Calculated properties

| crystal | case | functional | remark | result |
|---|---|---|---|---|
| amorphous SiO$_{2}$ with 4.1 OH per 100 Å² of surface | reaction O-H* + AlEt3 → O-AlEt2* + C2H6 (AlEt3 = triethylaluminium) at a full inhibitor layer of (dimethylamino)trimethylsilane (bound by SiMe3(NMe2) + H* → SiC3H9* + C2H7N; 2.8 per nm²), less one molecule per cell,, surface cell area 1.45 nm², p = 10 Pa | transition-state theory on r²SCAN+rVV10 | not checked against measurements; one patch of a glass that a learned potential made; the slab has a lower form; with estimated vibrations | Arrhenius activation energy of the reaction from the adsorbed state (250 °C) 0.64 eV; log10 of the prefactor of the reaction from the adsorbed state in s⁻¹ (250 °C) 13.0; log10 of the rate constant of the reaction from the adsorbed state in s⁻¹ (250 °C) 6.9; log10 of the reverse rate constant in s⁻¹ (250 °C) -11.4; Arrhenius activation energy of desorption of the gaseous product (250 °C) 0.19 eV; log10 of the prefactor of desorption of the gaseous product in s⁻¹ (250 °C) 14.6 |
| amorphous Si3N4 with 4.3 NH2 and 4.3 NH per nm² | reaction [C11H19O2]* + Mo(CO)6 → [C11H19O2]Mo(CO)5* + CO at a full inhibitor layer of 2,2,6,6-tetramethyl-3,5-heptanedione (enol) (bound by Hthd + NH2* → C11H19O2* + NH3; 1.7 per nm²), 1.16 nm² cell, gas at 10 Pa | transition-state theory on HSE06-D3(BJ)//r²SCAN+rVV10 | not checked against measurements; its edge-sharing tetrahedra may be unusually reactive; one patch of a glass that a learned potential made; the slab has a lower form; with estimated vibrations | Arrhenius activation energy of the reaction from the adsorbed state (250 °C) 2.04 eV; log10 of the rate constant of the reaction from the adsorbed state in s⁻¹ (250 °C) -7.4; log10 of the reverse rate constant in s⁻¹ (250 °C) 8.6; log10 of the reaction probability per collision (250 °C) -20.6 |
| amorphous HfO2 with 6.7 OH per nm² | reaction [C2H5O]* + Hf(OtBu)4 → OtBu* + [C2H5O]Hf(OtBu)3 (Hf(OtBu)4 = tetrakis(tert-butoxo)hafnium) at a full inhibitor layer of ethanol (bound by EtOH + OH* → C2H5O* + H2O; 5.9 per nm²), 1.19 nm² cell, gas at 10 Pa | transition-state theory on r²SCAN+rVV10 | not checked against measurements; crowded by its periodic images; from a constrained structure, not a true saddle; one patch of a glass that a learned potential made; the constraint may raise the top; with estimated vibrations | Arrhenius activation energy of the reaction from the adsorbed state (250 °C) 2.85 eV; log10 of the prefactor of the reaction from the adsorbed state in s⁻¹ (250 °C) 8.8; log10 of the rate constant of the reaction from the adsorbed state in s⁻¹ (250 °C) -18.7 |
| bare tungsten(110) | reaction C5HF6O2* + H2O → Hhfac + OH* at a full inhibitor layer of hexafluoroacetylacetone (enol) (bound by Hhfac → C5HO2F6* + ½ H2; 2.0 per nm²), surface cell area 1.48 nm², p = 10 Pa | transition-state theory on r²SCAN+rVV10 | this method missed its lab check on layers' densities and losses | Arrhenius activation energy of the reaction from the adsorbed state (250 °C) 0.53 eV; log10 of the prefactor of the reaction from the adsorbed state in s⁻¹ (250 °C) 12.4; log10 of the rate constant of the reaction from the adsorbed state in s⁻¹ (250 °C) 7.3; log10 of the reverse rate constant in s⁻¹ (250 °C) 12.0; Arrhenius activation energy of desorption of the gaseous product (250 °C) 3.67 eV; log10 of the prefactor of desorption of the gaseous product in s⁻¹ (250 °C) 20.3 |
| bare TiN(100) | reaction Ru(EtCp)2 → C14H17Ru* + H* (by C-H scission, on the surface's metal atoms; Ru(EtCp)2 = bis(ethylcyclopentadienyl)ruthenium) at a full inhibitor layer of isopropanol (bound by iPrOH → C3H7O* + ½ H2; 5.0 per nm²), less one molecule per cell,, 1.78 nm² cell, gas at 10 Pa | transition-state theory on rev-vdW-DF2//r²SCAN+rVV10 | not checked against measurements; with estimated vibrations | Arrhenius activation energy of the reaction from the adsorbed state (250 °C) 2.11 eV; log10 of the rate constant of the reaction from the adsorbed state in s⁻¹ (250 °C) -6.8; log10 of the reverse rate constant in s⁻¹ (250 °C) 5.2; log10 of the reaction probability per collision (250 °C) -19.6 |
| bare molybdenum(110) | reaction Ru(EtCp)2 → C14H17Ru* + H* (by C-H scission; Ru(EtCp)2 = bis(ethylcyclopentadienyl)ruthenium) at a full inhibitor layer of 3-hexyne (bound by hexyne → C6H9* + ½ H2; 3.3 per nm²), surface cell area 1.54 nm², p = 10 Pa | transition-state theory on r²SCAN+rVV10 | not checked against measurements; an unconfirmed saddle; the inhibitors move aside, over an unknown barrier; with estimated vibrations | Arrhenius activation energy of the reaction from the adsorbed state (250 °C) 1.77 eV; log10 of the prefactor of the reaction from the adsorbed state in s⁻¹ (250 °C) 12.9; log10 of the rate constant of the reaction from the adsorbed state in s⁻¹ (250 °C) -4.2; log10 of the reverse rate constant in s⁻¹ (250 °C) 1.8; log10 of the reaction probability per collision (250 °C) -15.7 |
| bare Ru(0001) | reaction [CH3S]* + HfCl4 → Cl* + [CH3S]HfCl3 at a full inhibitor layer of methanethiol (bound by MeSH → CH3S* + ½ H2; 6.3 per nm²), 1.57 nm² cell, gas at 10 Pa | transition-state theory on r²SCAN+rVV10 | not checked against measurements; a higher saddle may lie on the way; from a constrained structure, not a true saddle; with estimated vibrations | Arrhenius activation energy of the reaction from the adsorbed state (250 °C) 0.68 eV; log10 of the prefactor of the reaction from the adsorbed state in s⁻¹ (250 °C) 13.1; log10 of the rate constant of the reaction from the adsorbed state in s⁻¹ (250 °C) 6.6; log10 of the reaction probability per collision (250 °C) -8.6 |
| amorphous Al$_{2}$O$_{3}$ with 7.2 OH per 100 Å² of surface | reaction C2H5S* + H2 → EtSH + H* at a full inhibitor layer of ethanethiol (bound by EtSH + OH* → C2H5S* + H2O; 4.5 per nm²), surface cell area 1.11 nm², p = 10 Pa | transition-state theory on ωB97M-V//r²SCAN+rVV10 | r2SCAN+rVV10 missed its lab check on layers' densities and losses; an approximate top, which may be no true saddle; one patch of a glass that a learned potential made; the slab has a lower form | Arrhenius activation energy of the reaction from the adsorbed state (250 °C) 1.66 eV; log10 of the rate constant of the reaction from the adsorbed state in s⁻¹ (250 °C) -6.1; log10 of the reverse rate constant in s⁻¹ (250 °C) 2.3; log10 of the reaction probability per collision (250 °C) -18.9 |